trigonal Br2HfSiZr (P3m1, #156) by r²SCAN+rVV10 → volume 24 Å³/atom
tetragonal Fe4GeTa2Zn (P4/mmm, #123) by DFT-HSE06 → calculated band gap 0.0 eV
hexagonal BCLi (P6_3/mmc, #194) by DFT-r2SCAN → density 2.17 g/cm³, cohesive energy 5.58 eV/atom
CaCO3 (P1) by DFT-r2SCAN → formation energy -2.4 eV/atom [expt.: CaCO3 (R-3c): formation enthalpy -2.5109 eV/atom (298 K)]